copper replacing silicon at a (112)[1-10] symmetrical tilt boundary in C11b MoSi2, 1.22 solute atoms/nm²; RPBE (remark: not checked against measurements); segregation energy at the most favorable site relative to the corresponding bulk MoSi2 site, negative if segregating -0.55 eV